Simulation summary

step in which adsorbed CH₃C(O)₂CHC(CH)O and adsorbed O react to give adsorbed CH₃C(O)₂CHC(C)O and adsorbed OH on Ir(100)
functional: harmonic transition-state theory on RPBE//rev-vdW-DF2
log10 of the forward rate constant in s⁻¹ (200 °C, per site at unit coverages): 2.4
log10 of the forward rate constant in s⁻¹ (300 °C, per site at unit coverages): 4.3
log10 of the forward rate constant in s⁻¹ (400 °C, per site at unit coverages): 5.6
log10 of the backward rate constant in s⁻¹ (300 °C, per site at unit coverages): 1.3

free-standing (110) slab of zinc blende (F-43m) ZnO, 10 cation layers thick, indexed on a 4.5 × 4.5 × 4.5 Å cell, 2×2 cell, with 3 H2O taken up on each face per 58 Å² cell
functional: r²SCAN+rVV10
remark: not checked against measurements
mean bond length in cation layer 1 (counted from the surface, mean of both faces): 2.029 Å
mean bond length in cation layer 2 (counted from the surface, mean of both faces): 1.970 Å
mean bond length in cation layer 3 (counted from the surface, mean of both faces): 1.969 Å
mean bond length in cation layer 4 (counted from the surface, mean of both faces): 1.968 Å
mean bond length in cation layer 5 (counted from the surface, mean of both faces): 1.968 Å

aqueous cleavage of the Zn-O bond of Zn(OH)(H2O)2-OSn(OH)3 (a cluster model of an oxide of In, Ga, Zn or Sn, such as IGZO or ITO) by H2O2 (keeping its O-O bond), 3 further explicit waters, etchant at 1 mol/L, a path on which the metal first binds the new group
functional: ωB97M-V/SMD//B3LYP-D4
remark: this method missed its lab check; the metal has fewer neighbors than in many solids, so may react far more easily than its film; the metal may hold too few waters; ωB97M-V's barriers on metals are below measured ones; forms with a further bridge, which can be much lower, were left out
gas-phase electronic part of the Gibbs energy barrier at 25 °C: 24.5 kJ/mol
continuum solvation part of the Gibbs energy barrier at 25 °C: 14.0 kJ/mol
zero-point part of the Gibbs energy barrier at 25 °C: -2.0 kJ/mol
thermal enthalpy part of the Gibbs energy barrier at 25 °C: 0.6 kJ/mol
entropic (-TΔS) part of the Gibbs energy barrier at 25 °C: -1.4 kJ/mol

ZrSiO4 (space group I41/amd), N on O's site, net spin 1 μB at charge +2 and 0 μB at charge +1, in a metastable form at charge +2
functional: DD-r²SCAN
remark: one charge is never the lowest (negative U); the same atoms are lower as another defect; from an extrapolated curve; such barriers missed their lab check, and real ones can be far lower
classical capture barrier from the configuration-coordinate curves (hole capture at charge +1): 0.01 eV

Ni(cyclo[CCHCHCHCH]) adsorbed on Al-terminated Ni2Al3(10-11)
functional: rev-vdW-DF2
remark: this method missed its lab check
formation energy (against Ni(s), CH4(g) and H2(g)): 4.23 eV

a free-standing (010) film of 6 cation layers cut from polar orthorhombic (Pca21) Hf0.5Zr0.5O2, polar axis c, Hf and Zr in alternate planes, with 4 H2O taken up on each face per 27 Å² cell
functional: HSE06 on r²SCAN+rVV10 geometries
remark: the same calculation in r2SCAN+rVV10 missed its lab check; the bare film is only metastable
energy change from the bare film (per H2O taken up, negative if favorable): -1.036 eV

β-phase Si₃N₄ (0001) surface with areal densities of 6.0 NH₂/nm² and 6.0 NH/nm², band of the antisymmetric deformation of CH3 bonded to C (mixed with the bend of CH bonded to two C and Ru; 3 modes per cell) at the reacting site after the step N-H* + Ru(EtCp)(dmpd) → N-Ru(EtCp)* + Hdmpd (dmpd = 2,4-dimethylpentadienyl), 1.5 nm² cell
functional: rev-vdW-DF2
remark: such values missed their lab check in r2SCAN+rVV10; the product may have lower forms
harmonic wavenumber (intensity-weighted mean): 1443 cm-1

CH₃(ads) on (Al,Co)-terminated CoAl(110) (Co precoverage = 17.6 atoms/nm²), 0.91 nm² cell
functional: rev-vdW-DF2
remark: this method missed its lab check on clean surfaces
adsorption energy (negative if bound): -2.45 eV
change in adsorption energy from the clean surface (positive if weaker): -0.14 eV

a (001) superlattice of perovskite SrTiO3 and SrHfO3, 3 and 1 cation planes in turn, stress-free, space group Pc, pseudocubic axes a ≤ b
functional: PBEsol on r²SCAN+rVV10 geometries
remark: not checked against measurements; its symmetry isn't settled
mean Born effective charge of Hf along a: 5.80 e
mean Born effective charge of Hf along b: 5.80 e
mean Born effective charge of Hf along c: 6.96 e
mean Born effective charge of O along a: -2.98 e
mean Born effective charge of O along b: -2.98 e
mean Born effective charge of O along c: -3.09 e

the reaction CH3CH2I* → CH3CHI* + H* on Ru(0001) precovered with 5.9 CH3 per nm², 1.02 nm² cell
functional: harmonic transition-state theory on optB88-vdW//rev-vdW-DF2
remark: the same calculation in rev-vdW-DF2 missed its lab check on clean surfaces' barriers; the barrier may be too high, as the path starts above the reactants' lowest state
log10 of the forward rate constant in s⁻¹ (200 °C): 2.5
log10 of the forward rate constant in s⁻¹ (300 °C): 4.2
log10 of the forward rate constant in s⁻¹ (400 °C): 5.4

the aqueous cleavage of the Ge-Ge bond of Ge(GeH3)(OH)2-GeH3 (a cluster model of germanium) by F⁻, 6 further explicit waters, etchant at 1 mol/L, associative path
functional: ωB97M-V/SMD//B3LYP-D4
remark: this method missed its lab check; ωB97M-V's barriers for Ge and SiGe are far above those from measured etch rates
gas-phase electronic part of the Gibbs energy barrier at 25 °C: -15.3 kJ/mol
continuum solvation part of the Gibbs energy barrier at 25 °C: 74.1 kJ/mol
zero-point part of the Gibbs energy barrier at 25 °C: -8.8 kJ/mol
thermal enthalpy part of the Gibbs energy barrier at 25 °C: 0.0 kJ/mol
entropic (-TΔS) part of the Gibbs energy barrier at 25 °C: 55.6 kJ/mol

diamond cubic Si (space group Fd-3m), Zn on Si's site next to interstitial Cr, charge +1, spin 3/2, about C3v symmetry, nucleus: Si with 4 Si at 2.34 to 2.40 Å and 1 Cr at 2.57 Å, 2.57 Å from the atom with the most spin, mean of 3 alike
functional: HSE06
remark: may be spin-contaminated
net spin on the atom (in its Voronoi cell): 0.048 electrons
net s spin on the atom (in its PAW sphere): -0.002 electrons
net p spin on the atom (in its PAW sphere): 0.007 electrons
net d spin on the atom (in its PAW sphere): 0.005 electrons